DFT (PBEsol) predicts that HgCd2S2Se (space group Imm2) (remark: doubtful: the gap is so narrow that the bands may be inverted) has an electron effective mass of 0.03 m_e.
DFT (PBE) predicts that Zr₂Si₃C₅ (space group R3m, rhombohedral) (remark: doubtful) has an electron effective mass of 0.49 m_e.